crystal  case  theory  remark  C_Q(²H) [MHz]  EFG asymmetry parameter η
amorphous InGaZnO4  H atom (of a hydroxyl; nearest O at 0.971 and 2.39 Å; its O has Zn at 2.05 Å (which has 4 O), Zn at 2.09 Å (5 O), In at 2.28 Å (6 O)) at interstitial H (charge +1; as a hydroxyl; nearest metals Zn at 2.3 Å, Zn at 2.3 Å, Zn at 2.5 Å, In at 2.6 Å and Ga at 2.9 Å)  HSE06 on r2SCAN geometries  such values missed their lab check, which had only other elements; a learned potential made the glass  0.289  0.02